{"formula": "gaseous NbFCl4", "case": "name: tetrachlorofluoroniobium", "xc": "ωB97X-D3(BJ)", "largest Cl-Nb-F angle [degrees]": 180}